crystal	space group	system	method	work function [eV]
CuGaGeTe4	I-4	(001) surface, 2 Te termination above CuGe	r²SCAN+rVV10	4.78